Task: estimate the r2SCAN+rVV10 result for FeCo(110)/Th(110).
Answer: work of separation 2.93 J/m², shortest distance across 2.40 Å and contact potential 1.77 eV

Task: estimate the r2SCAN+rVV10 result for NbSi₂(101̄1)/Ni₂Si(001).
Answer: work of separation 3.62 J/m², shortest distance across 2.20 Å and contact potential -0.0355 eV

Task: estimate the r2SCAN+rVV10 result for YScO₃(100)/InS(100).
Answer: work of separation 0.574 J/m², shortest distance across 2.22 Å and interface dipole -1.27 eV

Task: estimate the r2SCAN+rVV10 result for P21/c Ba2Bi2O5(100) on Pmn21 Cu2ZnSiS4(010).
Answer: work of separation 0.620 J/m², shortest distance across 1.94 Å and interface dipole -1.12 eV

Q: What does r2SCAN+rVV10 give for BaTiSi₃O₉(0001)/GaAs(111)B?
A: The work of separation is 1.81 J/m², the shortest distance across is 1.80 Å and the interface dipole is 1.45 eV.

Task: estimate the r2SCAN+rVV10 result for Ba₂MgWO₆(110)/BiFeO₃(112̄0).
Answer: work of separation 2.36 J/m², shortest distance across 2.01 Å and interface dipole -0.332 eV

Task: estimate the r2SCAN+rVV10 result for BaGeF₆(112̄0)/BaO₂(110).
Answer: work of separation 0.483 J/m², shortest distance across 2.45 Å and interface dipole 1.42 eV

Task: estimate the r2SCAN+rVV10 result for Mg₂GeO₄(110)/BaZrO₃(110).
Answer: work of separation 3.21 J/m², shortest distance across 1.77 Å and interface dipole 1.40 eV